Simulation summary

monoclinic zirconium(IV) oxide, complex of O-site C and Zr-site Y, charge +2, spin 1/2, on the O site with 3 Zr at a mean 2.09 Å, about C1 symmetry, nucleus: Zr with 6 O at 2.07 to 2.24 Å and 1 C at 2.31 Å, 2.31 Å from the atom with the most spin by DD-PBE0 on HSE06 geometries (remark: the isotropic part is numerically unsure by about 3 MHz; the isotropic part lacks core polarization) -> a_iso(⁹¹Zr) -11.2 MHz